compound	space group	case	method	remark	result
rhombohedral Zn4CdSSe4	R3m	-	PET-OMat-S (machine-learned potential)	-	softest optical mode frequency at q = 0 (negative if unstable) 31.46 cm⁻¹; lattice thermal conductivity at 300 K, averaged over x, y and z 5.385 W/(m K); κL (⊥ c, 300 K) 6.052 W/(m K); lattice thermal conductivity κL along c at 300 K 4.050 W/(m K); direction-averaged lattice contribution to the thermal conductivity at 300 K with every element isotopically pure 5.534 W/(m K)
tetragonal Mn3Nb2Sc	P4/mmm	2 GPa	HSE06	doubtful: the run may have ended in a false, metastable or unconverged electronic or spin state	softest optical mode frequency at q = 0 (negative if unstable) 106.4 cm⁻¹
tetragonal PtCaSiGe2	I4mm	-1.2% equibiaxial strain in (110)	PBEsol	-	softest optical mode frequency at q = 0 (negative if unstable) 101.5 cm⁻¹
cubic GaCoRe2	F-43m	fixed Mn2CoGa cell	PBEsol	-	softest optical mode frequency at q = 0 (negative if unstable) 218.1 cm⁻¹
Hg2ZnSeTe2	I-4m2	-	PBEsol+D3	-	softest optical mode frequency at q = 0 (negative if unstable) 17.94 cm⁻¹
tetragonal Pt6TiIn	P4/mmm	-	HSE06	-	softest optical mode frequency at q = 0 (negative if unstable) 79.67 cm⁻¹
tetragonal Zn2Cd2MgSe5	I-4m2	-	HSE06	-	softest optical mode frequency at q = 0 (negative if unstable) 38.65 cm⁻¹
orthorhombic Hg4SSe2Te	Pmm2	-	PBEsol	-	softest optical mode frequency at q = 0 (negative if unstable) 14.70 cm⁻¹; lattice thermal conductivity at 300 K, averaged over x, y and z 0.575 W/(m K); direction-averaged lattice contribution to the thermal conductivity at 300 K with every element isotopically pure 0.576 W/(m K)
D022 Ni3Ta	I4/mmm	+2.4% equibiaxial strain in (100), other strain components zero	HSE06	-	softest optical mode frequency at q = 0 (negative if unstable) 145.5 cm⁻¹
orthorhombic W3Nb	Immm	-	SevenNet-0 (machine-learned potential)	-	softest optical mode frequency at q = 0 (negative if unstable) 79.25 cm⁻¹
LiMgPdSn-type GaCoFeCr	-	-	PET-OMat-S (machine-learned potential)	-	softest optical mode frequency at q = 0 (negative if unstable) 199.3 cm⁻¹
orthorhombic HgAg2SiTe4	Pmn21	-	r2SCAN	-	softest optical mode frequency at q = 0 (negative if unstable) 16.06 cm⁻¹
Hf4IrAu	P4/mmm	-	r2SCAN	-	softest optical mode frequency at q = 0 (negative if unstable) 63.88 cm⁻¹
triclinic CuC2NH2Br	P-1	+1.2% equibiaxial strain in (010)	r²SCAN+D3(BJ)	-	softest optical mode frequency at q = 0 (negative if unstable) 46.17 cm⁻¹
rhombohedral SnCuS3	R-3	-	rVV10	-	softest optical mode frequency at q = 0 (negative if unstable) 54.08 cm⁻¹
tetragonal AlNi2Pd	P4/mmm	-1.5% axial strain in the [001] direction	PET-OMat-S (machine-learned potential)	-	softest optical mode frequency at q = 0 (negative if unstable) 145.7 cm⁻¹